Simulation summary

Formula	Space group	Case	Theory	Remark	Result
SnLa3(111) slab	Pm-3m	11.7 Å thin film	DFT (PBE)	-	near-Fermi-level density of states (DOS, window half-width ≈ 0.2 eV) 1.420 states/eV per atom
Mo3Ta2(010) slab	Fmmm	4.6 Å thin film	DFT (PBE)	-	near-Fermi-level density of states (DOS, window half-width ≈ 0.2 eV) 1.252 states/eV per atom
L10 NiFe	P4/mmm	(110) surface, 8.9 Å film	DFT (PBE)	-	near-Fermi-level density of states (DOS, window half-width ≈ 0.2 eV) 0.905 states/eV per atom; spin polarisation of the electronic states near the Fermi level -62.66 %; maximum local spin moment 2.948 μ_B
CaZrGa2Pb2	Amm2	(010) surface, 8.7 Å film	DFT (PBE)	-	near-Fermi-level density of states (DOS, window half-width ≈ 0.2 eV) 0.586 states/eV per atom
WMoB2	I-4m2	-	DFT (PBEsol)	-	near-Fermi-level density of states (DOS, window half-width ≈ 0.2 eV) 0.329 states/eV per atom; VRH shear modulus G 217.4 GPa; aggregate Young's modulus Y (VRH) 538.8 GPa; elastic constant C11 589.1 GPa; elastic constant C12 226.2 GPa; elastic constant C13 219.5 GPa
Cu2Al3	R-3m	(10-11) surface, 9.8 Å film	DFT (PBEsol)	doubtful	near-Fermi-level density of states (DOS, window half-width ≈ 0.2 eV) 0.301 states/eV per atom
In2Ga	I4/mmm	-	DFT (PBE)	-	near-Fermi-level density of states (DOS, window half-width ≈ 0.2 eV) 0.395 states/eV per atom; average Fermi velocity 11.47 10⁵ m/s
sodium iron arsenide	P4/nmm	-	r²SCAN+rVV10	doubtful	near-Fermi-level density of states (DOS, window half-width ≈ 0.2 eV) 0.479 states/eV per atom
Pt3Sc2Si2	-	slab cut parallel to the (010) plane, roughly 9 angstroms thick	DFT (PBEsol)	-	near-Fermi-level density of states (DOS, window half-width ≈ 0.2 eV) 0.485 states/eV per atom
MoWTaTi	Cmm2	-	DFT (LDA)	-	near-Fermi-level density of states (DOS, window half-width ≈ 0.2 eV) 1.024 states/eV per atom; average Fermi velocity 4.147 10⁵ m/s
PtCuAl4	I422	(100) surface, 9.1 Å film	WC	doubtful	near-Fermi-level density of states (DOS, window half-width ≈ 0.2 eV) 0.352 states/eV per atom
PdAgAu2(11-20) slab	P-6m2	4.3 Å thin film	DFT (PBE)	-	near-Fermi-level density of states (DOS, window half-width ≈ 0.2 eV) 0.653 states/eV per atom
ReSTe	P63mc	two-dimensional (2D) nanosheet, 1L	PBE+D3(BJ)	-	near-Fermi-level density of states (DOS, window half-width ≈ 0.2 eV) 0.741 states/eV per atom
TiZrSi2(100) slab	Pmn21	5.6 Å thin film	DFT (PBE)	-	near-Fermi-level density of states (DOS, window half-width ≈ 0.2 eV) 0.527 states/eV per atom
WTaGe4(100) slab	Cmmm	4.7 Å thin film	WC	-	near-Fermi-level density of states (DOS, window half-width ≈ 0.2 eV) 0.774 states/eV per atom
AlCu(11-20) slab	R-3m	8.2 Å thin film	DFT (LDA)	doubtful	near-Fermi-level density of states (DOS, window half-width ≈ 0.2 eV) 0.480 states/eV per atom
NbTaN2(100) slab	Imm2	5.8 Å thin film	DFT (r2SCAN)	-	near-Fermi-level density of states (DOS, window half-width ≈ 0.2 eV) 0.581 states/eV per atom
Ti3Pb	-	(0001) film, about 10 Å thick, with In for the outermost Pb	WC	-	near-Fermi-level density of states (DOS, window half-width ≈ 0.2 eV) 1.317 states/eV per atom; spin polarisation of the electronic states near the Fermi level 11.99 %; maximum local spin moment 0.494 μ_B
Sn4Pt(001) slab	Ccce	6.4 Å thin film	DFT (PBE)	-	near-Fermi-level density of states (DOS, window half-width ≈ 0.2 eV) 0.480 states/eV per atom
InAlNSb	P3m1	(11-20) surface, 5.8 Å film	DFT (PBEsol)	doubtful	near-Fermi-level density of states (DOS, window half-width ≈ 0.2 eV) 0.097 states/eV per atom
CdAg2Mg	Fm-3m	-	LDA (VWN)	-	near-Fermi-level density of states (DOS, window half-width ≈ 0.2 eV) 0.262 states/eV per atom; average Fermi velocity 13.77 10⁵ m/s
Si3C(11-20) slab	P3m1	5.1 Å thin film	DFT (PBEsol)	-	near-Fermi-level density of states (DOS, window half-width ≈ 0.2 eV) 0.473 states/eV per atom
orthorhombic copper diselenide(001) slab	-	9.5 Å thin film	DFT (PBE)	-	near-Fermi-level density of states (DOS, window half-width ≈ 0.2 eV) 0.594 states/eV per atom
CaSi2	-	(11-20) film, about 8 Å thick	DFT (r2SCAN)	-	near-Fermi-level density of states (DOS, window half-width ≈ 0.2 eV) 0.301 states/eV per atom